Calculations on tetragonal LiHg2GaTe4 (I-4) with r2SCAN meta-GGA yield a frequency of the lowest Γ-point optical mode (negative values denote imaginary frequencies) of 26.01 cm^-1.

With PET-OMat-S (machine-learned potential), we obtain for tetragonal Pb6CdTe7 (I4/mmm) a frequency of the lowest Γ-point optical mode (negative values denote imaginary frequencies) of -50.41 cm^-1.

Calculations on monoclinic C6H4BrNO (P2_1) (at 3 GPa) with rVV10 yield a frequency of the lowest Γ-point optical mode (negative values denote imaginary frequencies) of 58.70 cm^-1.

With rVV10, we obtain for triclinic C16H20S2 (P-1) (at 4 GPa) a frequency of the lowest Γ-point optical mode (negative values denote imaginary frequencies) of 66.09 cm^-1.